Simulation summary

compound & system & functional & remark & imaginary wavenumber with the rest of the glass held still [cm-1] & distance from the attacked Si to the leaving O [Å] & distance from the attacked Si to the molecule's Br [Å] & distance from the molecule's Br to the transferred H [Å] & distance from the leaving O to the transferred H [Å] \\
\hline
standard-density a-SiO$_{2}$ network prepared by the bond-switch technique & reaction Si-O + HBr → Si-Br + H-O of one molecule with one Si-O bond, transition state for attack on a representative 1.6 Å Si–O bond, attacked Si coordinated by 4 O, leaving O by 2 Si at 147° to that bond & r²SCAN+rVV10 & the glass is a bond-switching model; the highest of 3 saddles; the attacked bond doesn't fully break; a higher saddle may lie on the way & 592 & 1.72 & 3.54 & 2.55 & 1.00 \\